Compound & Symmetry & Case & Method & Remark & ΔE$_f$ [eV/atom] & lab value \\
\hline
Cd1 Ga2 Hf1 & No. 123 & - & MS2 & doubtful: it includes the strain energy of another functional's geometry & -0.3 & - \\
Ag2 Cu1 S4 Si1 & No. 82 & - & vdW-DF3-opt2 & - & -0.4 & - \\
La4 Ni1 Pt3 Si4 & No. 5 & - & MACE-MPA-0 (machine-learned potential) & - & -1.0 & - \\
C4 S6 & No. 14 & - & BEEF-vdW & doubtful: it relaxed to a cell whose proportions differ from the given one's by over 8% & 0.2 & - \\
Cu1 Pt1 Ti1 & No. 129 & - & r2SCAN meta-GGA & - & -0.6 & - \\
As1 C1 Ti2 & No. 160 & - & mBEEF & - & -0.9 & - \\
BaNiCuSi & P-6m2 & - & HSE06 hybrid DFT & doubtful: it includes the strain energy of another functional's geometry & -0.3 & - \\
Gd3ScS & Pm-3m & - & HSE06 hybrid DFT & - & -0.7 & - \\
Rh1 Ta1 Ti2 & No. 123 & - & DFT (PBEsol) & - & -0.4 & - \\
Al2 Cu1 Pd4 Zn1 & No. 65 & - & DFT-LDA & doubtful: it includes the strain energy of another functional's geometry & -0.7 & - \\
Cd4 Pb1 Se3 Te2 & No. 8 & - & mBEEF & - & -0.6 & - \\
Zr2AgAl & Pmm2 & - & HSE06 hybrid DFT & doubtful: it includes the strain energy of another functional's geometry & -0.2 & - \\
LaYS2 & R3m & - & PET-OMat-S (machine-learned potential) & - & -2.0 & - \\
Ca1 F2 & No. 225 & initially fluorite-type & RPA@r2SCAN & - & -4.2 & formation enthalpy -1215 kJ/mol, or -4.198 eV/atom (fluorite, 298 K) \\
As4 B1 In4 Sb1 & No. 160 & - & PET-MAD-S 1.6 (machine-learned potential) & - & -0.2 & - \\
Nb1 Pd1 Pt1 & No. 107 & - & AM05 & doubtful: it includes the strain energy of another functional's geometry & -0.6 & - \\